Calculated properties

compound & symmetry & functional & result \\
\hline
monoclinic Nb$_{8}$V$_{2}$Mo intermetallic & C2/m & DFT-r2SCAN & formation energy per atom 0.00 eV atom⁻¹ \\
Ta4Nb3Pt & P4/mmm & DFT-r2SCAN & bulk modulus B 210 GPa \\
orthorhombic Cu$_{3}$Au$_{3}$Al$_{2}$ intermetallic & Immm & DFT-r2SCAN & volume-normalized absorption cross section of a small nanosphere in water (400–700 nm) 25 μm²/μm³; volume-normalized absorption cross section of a small nanosphere in water (700–1350 nm) 2.1 μm²/μm³ \\
monoclinic calcium iron palladium oxide Ca$_{2}$FePdO$_{6}$ & C2/m & r2SCAN+U & volume per atom 11.2 Å^3/atom \\
triclinic ordered MgW$_{0.5}$Mo$_{0.5}$O$_{3}$ & P1 & r2SCAN+U & single-crystal elastic constant C45 2.7 GPa; single-crystal elastic constant C46 6.7 GPa; single-crystal elastic constant C56 -8.1 GPa \\
Rb4TeI7 & C2/m & r2SCAN+rVV10 & volume per atom 48.0 Å^3/atom \\
tetragonal Na$_{2}$MnGeSe$_{4}$ & I$\bar{4}$ & r2SCAN+rVV10 & E above hull 28 meV per atom; atomization energy per atom 3.45 eV atom⁻¹; density 3.87 g/cm3 \\
orthorhombic Y$_{2}$Ni$_{4}$Ga$_{3}$ intermetallic & Cmce & DFT-r2SCAN & minimum Ni–Ga interatomic distance 2.43 Å; minimum Y–Ni interatomic distance 2.76 Å \\
NaAgCdF4 & Imma & r2SCAN shifted to the HSE06 gap & n$_{∞}$ 1.51; ε$_{∞}$ 2.29; RI at 589 nm 1.53; optical anisotropy Δn in the long-wavelength limit 0.005; Δn at 589 nm 0.004; Abbe number V$_{d}$ 46 \\
tetragonal WRh$_{5}$Zn$_{4}$ intermetallic & P4/mmm & DFT-r2SCAN & volume per atom 13.5 Å^3/atom \\
monoclinic C$_{16}$H$_{8}$Ag$_{2}$F$_{6}$N$_{2}$O$_{4}$ & C2/c & r2SCAN+rVV10 & single-crystal elastic constant C46 -2.1 GPa \\
orthorhombic Sr$_{2}$Rh$_{5}$Ga$_{4}$ intermetallic & Fmmm & DFT-r2SCAN & CIE L* 77; a* 0.00; CIE b* 5; C*$_{ab}$ 5 \\
Sc2TiNiIr2Al3 & Amm2 & DFT-r2SCAN & g(E$_{F}$) 0.49 per eV per atom \\
orthorhombic barium terbium manganese oxide Ba$_{2}$Tb$_{2}$Mn$_{4}$O$_{11}$ & Ibam & r2SCAN+U & formation energy per atom -2.82 eV atom⁻¹ \\
Na4NiPd3O8 & C2/m & r2SCAN+U & electron effective mass m$_{n}$* (density of states) 0.72 m_0; CB effective density of states at 300 K 1.5e+19 cm^-3; energy separation to the next conduction band of the same spin 0.15 eV; effective mass of a hole (m*$_{h}$) 3.0 m_0; hole DOS mass m$_{dh}$ 5.2 m_0; effective DOS N$_{v}$ (T = 300 K) 3e+20 cm^-3 \\
tetragonal zirconium iron silicide ZrFeSi & P4/nmm & DFT-r2SCAN & bulk modulus B 147 GPa \\
trigonal Na$_{6}$Po$_{2}$O & P$\bar{3}$m1 & r2SCAN shifted to the HSE06 gap & n$_{∞}$ 2.31; ε$_{∞}$ 5.31; RI at 589 nm 2.57; optical anisotropy Δn in the long-wavelength limit 0.038; Δn at 589 nm 0.044; E$_{onset}$ (direct absorption, α = 1/μm) 1.64 eV \\
EuScSb & I4/mmm & r2SCAN+rVV10 & formation energy per atom -1.04 eV atom⁻¹ \\
monoclinic Ba$_{2}$Mg$_{6}$Zn intermetallic & C2/m & DFT-r2SCAN & single-crystal elastic constant C44 12.3 GPa; single-crystal elastic constant C55 18.6 GPa; single-crystal elastic constant C66 11.3 GPa; single-crystal elastic constant C15 3.8 GPa; single-crystal elastic constant C25 -1.1 GPa; single-crystal elastic constant C35 -6.0 GPa \\
orthorhombic yttrium silver tin sulfide YAgSnS$_{3}$ & Pnma & DFT-r2SCAN & minimum Ag–S interatomic distance 2.47 Å; minimum Sn–S interatomic distance 2.62 Å; minimum Y–S interatomic distance 2.73 Å \\
monoclinic TlCuAsO$_{4}$ & C2/c & r2SCAN+U & main component V$_{zz}$ of the EFG tensor at Tl -12.1 ×10²¹ V/m²; asymmetry parameter of the electric field gradient at Tl 0.50; main component V$_{zz}$ of the EFG tensor at Cu -8.74 ×10²¹ V/m²; asymmetry parameter of the electric field gradient at Cu 0.27; magnitude of e²qQ/h at the Cu site 46.5 MHz; maximum copper nuclear quadrupole resonance (NQR) frequency 23.5 MHz \\
tetragonal zirconium iron nickel antimonide Zr$_{2}$FeNiSb$_{2}$ & I$\bar{4}$2d & DFT-r2SCAN & B/G ratio 1.74; v$_{l}$ 5.60 km s⁻¹; transverse elastic wave velocity v$_{t}$ 3.20 km s⁻¹; average sound speed v$_{avg}$ 3.55 km s⁻¹; θ$_{Debye}$ 398 K; minimum lattice thermal conductivity 0.94 W/m-K \\
tetragonal cerium tantalum oxide CeTa$_{4}$O$_{12}$ & I4/mmm & DFT-r2SCAN & occupation n_5d per Ce atom 1.3; VBM-referenced center of mass of the occupied Ce 5d partial DOS -3.48 eV; occupation n_4f per Ce atom 0.9; VBM-referenced center of mass of the occupied Ce 4f partial DOS -1.69 eV; occupation n_5d per Ta atom 2.3; VBM-referenced center of mass of the occupied Ta 5d partial DOS -3.75 eV \\
LiCdPuO5 & C2/c & DFT-r2SCAN & volume per atom 14.1 Å^3/atom \\